DFT results

## indium aluminum oxide (InAlO2) (space group R-3m, No. 166), neutral vacancy on the In sublattice, 28-site supercell
PBEsol results
remark: doubtful
net spin magnetization integrated over the cell: 0.159 Bohr magnetons
largest local spin magnetic moment μ_spin: 0.008 Bohr magnetons

## ZrSiO4 (space group I41/amd), Cd substituting for Si, 1 in 6
PBEsol+SOC results
net spin magnetization integrated over the cell: 1.999 Bohr magnetons
largest local spin magnetic moment μ_spin: 0.409 Bohr magnetons
highest atom-resolved orbital moment m_L in absolute value: 0.007 Bohr magnetons

## zinc molybdenum oxide (Zn3Mo2O9) (space group P2_1/m, No. 11), Mo-site Bi (site 2 of 2), substitution level 1/4
r²SCAN+rVV10 results
net spin magnetization integrated over the cell: 1 Bohr magnetons
largest local spin magnetic moment μ_spin: 0.221 Bohr magnetons

## magnesium zinc oxide (Mg7ZnO8) (space group P4/mmm, No. 123), neutral vacancy on the Mg sublattice (site 4 of 4), 32-site supercell
PBEsol results
remark: doubtful: the moment doesn't fit the electron count, so bands are partly filled on this k-mesh
net spin magnetization integrated over the cell: 1.657 Bohr magnetons
largest local spin magnetic moment μ_spin: 0.160 Bohr magnetons

## β-Al2TiO5 (space group Cmcm, No. 63), Al-site Cd, substitution level 1/12
PBEsol results
net spin magnetization integrated over the cell: 1 Bohr magnetons
largest local spin magnetic moment μ_spin: 0.180 Bohr magnetons

## TiO2(B) (space group C2/m), As substituting for O (site 2 of 4), 1 in 24
PBEsol results
remark: doubtful: the cell isn't fully relaxed
net spin magnetization integrated over the cell: 1 Bohr magnetons
largest local spin magnetic moment μ_spin: 0.190 Bohr magnetons

## Pt4S3Se5, Pt-site Bi (site 4 of 4) in a sheet, with 25% bismuth
r2SCAN results
remark: doubtful
net spin magnetization integrated over the cell: 0.429 Bohr magnetons
largest local spin magnetic moment μ_spin: 0.092 Bohr magnetons

## tungsten molybdenum selenide (WMoSe4) (space group P-6m2, No. 187), W-site Ga, substitution level 1/4
rVV10 results
remark: doubtful
net spin magnetization integrated over the cell: 0.199 Bohr magnetons
largest local spin magnetic moment μ_spin: 0.029 Bohr magnetons

## Sr2H2BrI (space group P4mm, No. 99), neutral interstitial Br, 24-site supercell
LDA results
net spin magnetization integrated over the cell: 1 Bohr magnetons
largest local spin magnetic moment μ_spin: 0.041 Bohr magnetons

## Mg4SeTe3 (space group R3m, No. 160), Se-site As, substitution level 1/4
AM05 results
net spin magnetization integrated over the cell: 1 Bohr magnetons
largest local spin magnetic moment μ_spin: 0.506 Bohr magnetons

## cobalt osmium fluoride (CoOsF6) (space group R-3, No. 148), Co-site Au, substitution level 1/4
PBEsol+U results
net spin magnetization integrated over the cell: 18 Bohr magnetons
largest local spin magnetic moment μ_spin: 2.811 Bohr magnetons

## Ag2In2S3Te (space group C2, No. 5), S-site As (site 2 of 2), substitution level 1/12
r2SCAN results
net spin magnetization integrated over the cell: 1 Bohr magnetons
largest local spin magnetic moment μ_spin: 0.303 Bohr magnetons

## Pd2P2O7 (space group C2/c), Au substituting for Pd (site 2 of 2), 1 in 8
PBEsol results
net spin magnetization integrated over the cell: 1 Bohr magnetons
largest local spin magnetic moment μ_spin: 0.467 Bohr magnetons

## huanzalaite (MgWO4), W-site Co, with 25% cobalt
TASK results
net spin magnetization integrated over the cell: 3.003 Bohr magnetons
largest local spin magnetic moment μ_spin: 1.404 Bohr magnetons

## Fe2RhAu (space group P4/mmm), neutral Fe-on-Rh antisite, 32-atom cell
r2SCAN results
remark: doubtful: the cells may differ in a second way, such as a distortion that only some of them made, so their differences needn't come from the stated change
net spin magnetization integrated over the cell: 59.98 Bohr magnetons
largest local spin magnetic moment μ_spin: 3.293 Bohr magnetons

## scandium aluminum nitride (Sc4Al3N7) (space group R3m, No. 160), N-site C (site 2 of 7), with 14.3% carbon
BEEF-vdW results
remark: doubtful
net spin magnetization integrated over the cell: 0.074 Bohr magnetons
largest local spin magnetic moment μ_spin: 0.033 Bohr magnetons

## LiBC4N4 (space group P-43m), Si substituting for B, 1 in 4
optB88-vdW results
net spin magnetization integrated over the cell: 0.994 Bohr magnetons
largest local spin magnetic moment μ_spin: 0.065 Bohr magnetons

## Sr2AlNbO6 (space group Fm-3m), As substituting for O, 1 in 24
r²SCAN+D3(BJ) results
net spin magnetization integrated over the cell: 1 Bohr magnetons
largest local spin magnetic moment μ_spin: 0.324 Bohr magnetons

## titanium tin sulfide (TiSnS4) (space group I-4, No. 82), Ti-site Al, substitution level 1/5
PBEsol results
remark: doubtful: the moment doesn't fit the electron count, so bands are partly filled on this k-mesh
net spin magnetization integrated over the cell: 0.709 Bohr magnetons
largest local spin magnetic moment μ_spin: 0.063 Bohr magnetons

## ilmenite-type NiTiO3, Ni-site Sc, with 12.5% scandium
r²SCAN+rVV10 results
remark: not the ground state
net spin magnetization integrated over the cell: 13 Bohr magnetons
largest local spin magnetic moment μ_spin: 1.628 Bohr magnetons

## Rb2HfClBr5 (space group I4mm), Se substituting for Br (5-fold site), 1 in 20
r²SCAN+rVV10 results
net spin magnetization integrated over the cell: 1 Bohr magnetons
largest local spin magnetic moment μ_spin: 0.585 Bohr magnetons

## sinoite (Si2N2O), O-site Sb, with 8.33% antimony
PBEsol results
net spin magnetization integrated over the cell: 1 Bohr magnetons
largest local spin magnetic moment μ_spin: 0.290 Bohr magnetons

## R-phase BiFeO3, Bi-site Te, substitution level 1/6
r2SCAN results
remark: doubtful
net spin magnetization integrated over the cell: 0.288 Bohr magnetons
largest local spin magnetic moment μ_spin: 3.878 Bohr magnetons

## CuInGa4Se8 (space group P-42m), As substituting for Se (next to 1 Cu and 2 Ga), 1 in 16
HSE06 results
remark: doubtful
net spin magnetization integrated over the cell: 0.000 Bohr magnetons
largest local spin magnetic moment μ_spin: 0.000 Bohr magnetons

## La4Ti3O12 (space group R-3), Au substituting for Ti (site 1 of 2), 1 in 6
r2SCAN results
net spin magnetization integrated over the cell: 1 Bohr magnetons
largest local spin magnetic moment μ_spin: 0.354 Bohr magnetons

## CuTiO3 (space group P-1), neutral Ti-on-Cu antisite, 30-atom cell
mBEEF results
remark: doubtful
net spin magnetization integrated over the cell: 0.228 Bohr magnetons
largest local spin magnetic moment μ_spin: 0.530 Bohr magnetons

## Ti3Al (space group P63/mmc), Cr substituting for Al, 1 in 6
PBEsol results
remark: doubtful: the moment doesn't fit the electron count, so bands are partly filled on this k-mesh
net spin magnetization integrated over the cell: 1.91 Bohr magnetons
largest local spin magnetic moment μ_spin: 1.795 Bohr magnetons

## LiHAlPO5 (space group P-1, No. 2), P-site Ge, substitution level 1/4
r²SCAN+D3(BJ) results
net spin magnetization integrated over the cell: 1 Bohr magnetons
largest local spin magnetic moment μ_spin: 0.480 Bohr magnetons

## magnesium vanadium oxide (MgVO3) (space group Cmcm, No. 63), vanadium-site Ti, substitution level 1/6
r²SCAN+rVV10 results
net spin magnetization integrated over the cell: 5 Bohr magnetons
largest local spin magnetic moment μ_spin: 0.788 Bohr magnetons

## spinel Mg2SiO4, Si-site Cd, with 12.5% cadmium
r2SCAN results
net spin magnetization integrated over the cell: 2 Bohr magnetons
largest local spin magnetic moment μ_spin: 0.289 Bohr magnetons

## Sr3SbBr3 (space group Pm-3m, No. 221), neutral Sb antisite on the Br site, 28-site supercell
r2SCAN results
remark: doubtful: the moment doesn't fit the electron count, so bands are partly filled on this k-mesh
net spin magnetization integrated over the cell: 1.879 Bohr magnetons
largest local spin magnetic moment μ_spin: 0.495 Bohr magnetons

## Cd4HgSe2Te3 (space group Cm, No. 8), Te-site As (site 2 of 3), substitution level 1/9
LDA results
remark: doubtful
net spin magnetization integrated over the cell: 0.495 Bohr magnetons
largest local spin magnetic moment μ_spin: 0.049 Bohr magnetons